formula  symmetry  case  functional  result
delta-gallium selenide  P6_3mc, #186  +2% uniaxial strain along [11-20], other dimensions held  rVV10  wavenumber of the lowest-lying optical phonon at the Brillouin zone centre (negative if imaginary) 11.40 cm^-1
rhombohedral ordered Al0.8Ga0.2N  R-3m, #166  -  hybrid DFT (HSE06)  electron effective mass m* 0.41 m₀
hexagonal ZrTa2GaC2  P6_3mc, #186  -  DFT (PBEsol)  calculated band gap Eg 0.00 eV
rhombohedral Ti2NP  R3m, #160  -  DFT (PBEsol)  calculated band gap Eg 0.00 eV
Ag2CdGeS2Te2  Fmm2  -  PET-OMat-S (machine-learned potential)  Hill shear modulus 12.96 GPa; Young's modulus (Voigt–Reuss–Hill average) 35.36 GPa; Poisson's ratio (Hill) 0.364; longitudinal wave speed cL in a polycrystal 3.383 km/s; polycrystalline transverse sound velocity 1.562 km/s; elastic Debye temperature θD 172.2 K
tetragonal ordered Mg0.5Zn0.5SnAs2  I-4, #82  +2% biaxial strain in the (100) plane  r²SCAN+D3(BJ)-ATM  V/N 26.6 Å³ per atom
cubic ReCu4In  F-43m, #216  on the lattice of MnCu4In  DFT (PBEsol)  wavenumber of the lowest-lying optical phonon at the Brillouin zone centre (negative if imaginary) 68.13 cm^-1
rhombohedral Ca2Ni3Au  R-3m, #166  -  DFT (PBEsol)  enthalpy of formation -0.32 eV/atom